Computed values

rhombohedral SrLa2Y5NiBi6S2(10-116) surface (space group R3m)
functional: RPBE
remark: on the Ni side of (1 0 −1 16), next to Ni
barrier to splitting adsorbed H2 in RPBE: 0.14 eV
transition-state energy for splitting H2 in RPBE: -0.20 eV
energy of H2's fragments side by side in RPBE: -0.21 eV

tetragonal NiPt3Zn4(101) surface (space group I4/mmm)
functional: RPBE
remark: on the NiPtZn2 side of (101), next to Ni
barrier to splitting adsorbed H2 in RPBE: 0.09 eV
transition-state energy for splitting H2 in RPBE: -0.06 eV